Calculations on Cd2SnSiAsSb3 (P1) with HSE06 yield a calculated VBM–CBM gap of 0.53 eV.

With r2SCAN, we obtain for trigonal SnGe5 (No. 156) (at 1.5 GPa) a volumetric change of -2.228 %.

Calculations on rhombohedral Sr2BiCl (No. 166) with PBEsol yield an elastic constant C13 of 17.70 GPa, an elastic constant C33 of 22.21 GPa, an elastic constant C44 of 17.43 GPa, a νH of 0.279, an aggregate compressional wave velocity VP of 2.776 km/s and a vt (polycrystal) of 1.538 km/s.

With r2SCAN, we obtain for hexagonal BaMg3S4 (No. 194) (constrained to the BaMg3Se4 lattice) a lowest Γ-point phonon frequency excluding acoustic modes (imaginary reported as negative) of 28.81 cm^-1, a ⟨ε∞⟩ of 5.010, a directionally averaged long-wavelength refractive index of 2.238 and a birefringence Δn (ne − no) of 0.069.

With PET-MAD-S 1.6 (machine-learned potential), we obtain for CsMg4Bi3 (P4/mmm) a volume of 34.0 Å³ per atom.

Calculations on monoclinic Zr2TiSSe5 (No. 8) (at 1 GPa) with LDA yield a volume of 21.5 Å³ per atom.

Calculations on Ta2Ag3Pd (Pm) with LDA (remark: doubtful: it includes the strain energy of another functional's geometry) yield a ΔE_mix vs. Cmcm TaPd2 and Cmcm TaAg2 of -17.66 meV atom⁻¹.

Calculations on tetragonal InNi2Sn (No. 123) (constrained to the PdNi2Sn lattice) with PBEsol yield a D(E) averaged from about 0.2 eV below to about 0.2 eV above EF of 0.435 states/eV per atom, a ⟨vF⟩ of 6.103 10⁵ m/s, a maximum local spin moment of 0.000 μ_B, a Drude ħω_p (rms average over x, y and z) of 6.336 eV, a bare in-plane plasma frequency ωp,ab of 6.062 eV and a c-axis Drude plasma frequency of 6.851 eV.

Calculations on tetragonal Fr5CuO2Te (No. 123) with r2SCAN yield a lowest Γ-point phonon frequency excluding acoustic modes (imaginary reported as negative) of 25.88 cm^-1.

Calculations on trigonal VMoP2 (No. 164) with HSE06 yield a D(E) averaged from about 0.2 eV below to about 0.2 eV above EF of 0.309 states/eV per atom, a ⟨vF⟩ of 5.272 10⁵ m/s, a polycrystalline shear modulus in the Voigt-Reuss-Hill approximation of 161.9 GPa, an E_Hill of 391.5 GPa, an elastic constant C11 of 346.1 GPa and an elastic constant C12 of 121.1 GPa.

Calculations on tetragonal MgZnO2 (No. 129) (under uniaxial strain of -1.5% in the [100] direction) with PBEsol yield a volume of 9.5 Å³ per atom.

Calculations on monoclinic GaAlInB2N5 (No. 8) with LDA yield a volume of 9.2 Å³ per atom.